At the r²SCAN+rVV10 level, Ge2Bi2Se5 (Cm) shows an average electron effective mass of 0.17 m_e.
At the PBEsol level, CsHg2TlSe4 (I222) shows an average electron effective mass of 0.32 m_e.
At the PBEsol level, ordered FrCl₀.₄I₀.₆ (C2/m, no. 12) shows an average electron effective mass of 0.31 m_e.
According to PBEsol, Cs2AlH5 (P4/mmm) has an average electron effective mass of 0.51 m_e.
At the HSE06 level, NaIBr3 (P-1) (remark: doubtful) shows an average electron effective mass of 1.14 m_e.
At the SCAN+rVV10 level, RbNaCdO2 (C2/c) shows an average electron effective mass of 0.33 m_e.
According to HSE06, the calcium tin nitride CaSnN₂ (R-3m, no. 166) has an average electron effective mass of 0.20 m_e.
According to PBEsol, the calcium lead telluride CaPb₂Te₃ (P-3m1, no. 164) has an average electron effective mass of 0.16 m_e.
At the HSE06 level, Cs₂AgCoI₂Cl₄ (C2/m, no. 12) shows an average electron effective mass of 2.10 m_e.
According to rVV10, SiBiTe₃ (P-31m, no. 162) (remark: doubtful) has an average electron effective mass of 0.10 m_e.
According to r²SCAN, Al₂Te₂Se (I4₁md, no. 109) has an average electron effective mass of 0.44 m_e.
At the HISS level, the silver mercury aluminum sulfide AgHg₂AlS₄ (I-42m, no. 121) shows an average electron effective mass of 0.18 m_e.
At the PBEsol level, BaSrInGaO5 (Cm) shows an average electron effective mass of 0.28 m_e.
According to r²SCAN, Ba₃As₂S₈ (P-3m1, no. 164) has an average electron effective mass of 0.41 m_e.
According to TASK, MgNiO3 (R-3) (remark: doubtful) has an average electron effective mass of 4.50 m_e.
At the r²SCAN+D3(BJ) level, In₂Ga₄TeS₃Se₂ (Cm, no. 8) shows an average electron effective mass of 0.27 m_e.
At the PBEsol level, HgSb₂SeSCl₂ (Cm, no. 8) shows an average electron effective mass of 0.18 m_e.
According to PBEsol+D3(BJ), SrBiBS₄ (C2/m, no. 12) (remark: doubtful) has an average electron effective mass of 0.45 m_e.
At the SOGGA level, a sheet of UO2F2 (R-3m) (2 layers) (remark: doubtful) shows an average electron effective mass of 8.19 m_e.
At the r²SCAN+SOC level, the cesium rubidium palladium selenide CsRbPdSe₂ (C2/m, no. 12) shows an average electron effective mass of 0.80 m_e.
At the HSE12s level, RbKSc₂As₂O (I4mm, no. 107) shows an average electron effective mass of 0.41 m_e.
At the HSE03 level, gallium orthovanadate (GaVO₄) (Cmcm, no. 63) shows an average electron effective mass of 2.85 m_e.
At the rVV10 level, ScBr₂I (C2/m, no. 12) shows an average electron effective mass of 1.14 m_e.
According to PBEsol, CsHg₂TlTeSe₃ (P1, no. 1) has an average electron effective mass of 0.31 m_e.